{"compound": "α-cristobalite SiO2(101) with 4.9 single silanols per nm²", "system": "etch step (*O)3ZrF + HF(g) + H2O(g) → (*O)2ZrF2···*OH + H2O(g) (HF adding across the Zr-O back bond, with H2O as the proton's relay; Zr in place of the reacting Si atom), 1.63 nm² cell", "method": "HSE06-D3(BJ)//r2SCAN+rVV10", "remark": "not checked against measurements; a better way to the gas may need less", "E_des of the gaseous product [eV]": 0.81}
{"compound": "Mo(110) bearing 0.9 terrace F per nm²", "system": "etch step *MoF5 + *F → MoF6(g) (the Mo is an adatom, and takes F from the terrace), 1.12 nm² surface cell", "method": "RPBE//r2SCAN+rVV10", "remark": "not checked against measurements", "energy cost of releasing the gaseous product from its lowest adsorbed form found [eV]": 1.41}
{"compound": "Si(111), with one H on each top Si atom", "system": "etch step (*Si)GeBr3 + Br(g) → *Si• + GeBr4(g) (Br• breaking the last Ge-Si back bond, from the Ge side), 1.15 nm² cell", "method": "r2SCAN+rVV10", "remark": "not checked against measurements", "energy to desorb the gaseous product [eV]": 0.37}
{"compound": "(110) face of germanium capped with chlorine atoms", "system": "reaction P(SiH3)3(g) + Cl* → P(SiH3)2* + SiH3Cl(g) (exchange with a surface group; the two bonds swap partners) at a surface Ge atom, 1.36 nm² surface cell", "method": "HSE06-D3(BJ)//r2SCAN+rVV10", "remark": "not checked against measurements; includes a rearrangement after desorption; includes the strain of a crowded layer", "desorption energy of the volatile product [eV]": -1.74}